Computed values

compound; case; theory; remark; calculated band gap (counting any defect levels) [eV]
monoclinic ZrO2, space group P21/c, doped with yttrium (6.25% of cation sites) and containing 1.56% compensating oxygen vacancies; stress-free, one quasi-random Zr30Y2O63 cell; HSE06 on r2SCAN+rVV10 geometries; not checked against measurements; 5.11
monoclinic ZrO2 of space group P21/c doped with Al at a 6.25% cation-site fraction and F at a 3.12% anion-site fraction; stress-free, one quasi-random Zr30Al2O62F2 cell; r2SCAN+rVV10; not checked against measurements; 4.14